Task: estimate the RPBE at r²SCAN's lattice result for the hydrogen interstitial adjacent to a carbon substitutional on oxygen in monoclinic ZrO2 (charge +1, at a 3-fold site of O, C1 symmetry, local vibrational mode: the 3rd highest of 3, mainly a stretch of O-C) (remark: its lab check passed, but had no case like this).
Answer: ν_harm 854 1/cm

Task: estimate the PBE0-D3(BJ)//ωB97X-D3(BJ) result for the gas-phase ion-pair formation e⁻ + AlCl2(OPh) → AlCl2⁺ + OPh⁻ + e⁻ (remark: not checked against measurements).
Answer: thermodynamic energy threshold E_thr at 0 K 9.65 eV

Task: estimate the r²SCAN ΔSCF on HSE06 geometries result for an O atom (bonded to 2 Si at 1.62 to 1.63 Å with an angle of 124°; 3.0 Å into the amorphous HfSiO4 from the interface) in a stack of HfSiO4/Si(001) stack (remark: atoms' shifts narrowly missed their lab check; one small model of the interface).
Answer: O 1s binding energy shift relative to the average inside the amorphous HfSiO4 0.57 eV

Q: What does transition-state theory on HSE06-D3(BJ)//r²SCAN+rVV10 give for the reaction O-H* + MoOCl4 → O-MoOCl3* + HCl on Cu2O(100) with 5.6 bridging OH/nm² (model of native copper oxide) (surface cell area 1.43 nm², p = 10 Pa) (remark: r2SCAN+rVV10 missed its lab check on sticking probabilities; a spin crossing wasn't calculated; its electronic state is in doubt; with estimated vibrations)?
A: The log10 of the reverse rate constant in s⁻¹ at 250 °C is 12.0 and the log10 γ (γ = reaction probability per collision) at 250 °C is 0.0.

Q: What does r²SCAN on r²SCAN+rVV10 geometries give for a C atom (bonded to 3 H and C; 1.8 Å above the adsorbate-free surface's top heavy atom) of intact adsorbed C2H6 on Ir(111), with a quarter layer of O in fcc hollows (2×2) (coverage 0.98 per nm²)?
A: The Bader charge on C in the ground state is -0.03 e, the final-state Bader charge of C, including the core-hole charge is -1.09 e and the ΔN_Bader of the adsorbate (core-hole state minus ground state, overestimates charge transfer) is 0.31.

Q: What does HISS give for a Ga vacancy near the interface of Al2O3 on GaN(0001) (d = 4.2 Å from interface 2 into GaN, (000-1) N-face of GaN abutting Al2O3, NN: 4 N) (remark: one site in one model; the defect moves or rebonds away from this site; includes a wider rearrangement of the stack; not converged with the cell's size; a broken-symmetry spin state; the same calculation in HSE06 missed its lab check)?
A: The effective electron correlation energy, U_eff, of the defect in charge state +2 is -0.53 eV and the effective electron correlation energy, U_eff, of the defect in charge state +1 is 0.25 eV.

Q: What does rev-vdW-DF2 give for Cl in place of one Mo atom in the top plane of the Mo(110) surface (Cl relaxes off the site) (remark: this method missed its lab check on pure metals)?
A: The Cl-for-Mo substitutional energy with μ(Cl) = E(HCl, gas) − ½E(H2, gas) and μ(Mo) = E(solid Mo) per atom is -1.00 eV and the E_segr from a like site at 4.4 Å depth to this site (negative if exothermic) is -4.48 eV.

Task: estimate the HSE06 (relaxed in HSE06) + transition-state theory with r²SCAN prefactors result for an O vacancy in amorphous In-Ga-Zn oxide (In:Ga:Zn = 2:1:3) (162-atom sample no. 5) (remark: a learned potential made the glass; not checked against measurements).
Answer: activation energy for defect diffusion (charge +2, 100–400 °C) 1.42 eV and log10 of the frequency factor D0 for diffusion in cm²/s, charge +2, 100–400 °C -2.1

Q: What does B3LYP-D4/C-PCM with no outer waters give for aqueous [Ga(C6H5N3)(H2O)5]³⁺ (octahedral, singlet, ligand bound by 1 ring N, protonated at ring N; ligand, in any protonation state: benzotriazole)?
A: The length of the bond between Ga and the ring N of the ligand is 2.011 Å, the minimum Ga–O(H2O) bond distance is 2.007 Å and the largest Ga–Ow bond distance is 2.022 Å.

Task: estimate the r²SCAN+rVV10 result for the etch step *Mg + *OH + HF(g) → *Mg-F + H2O(g) (HF turning OH into H2O; once the site has reacted with 1 HF) on bare MgO(100) (1.41 nm² cell).
Answer: newly formed Mg–F bond distance in the product state 2.04 Å

Q: What does RPBE + defect scattering theory give for a nickel interstitial in NiSi (space group #62) (remark: not checked against measurements)?
A: The average residual resistivity per at.% over crystal directions, dilute limit is 3.82 μΩ cm per at.%.

Task: estimate the ωB97M-V/C-PCM//B3LYP-D4 result for In–O bond cleavage in InF2(H2O)-OIn(OH)2(H2O) (a cluster model of In2O3) by OH⁻ in aqueous solution (reactants plus 3 explicit H2O, etchant conc. 1 M, hydrolysis route) (remark: this method missed its lab check; the metal has fewer neighbors than in many solids, so may react far more easily than its film; the metal may hold too few waters; ωB97M-V's barriers on metals are below measured ones; forms with a further bridge, which can be much lower, were left out).
Answer: Gibbs free energy of activation ΔG‡ at 25 °C for the greatest climb from the reactants or any previously reached minimum 45.7 kJ mol⁻¹ and log10 k (Eyring, per bond, k in s⁻¹, 25 °C, 1 M etchant) 4.8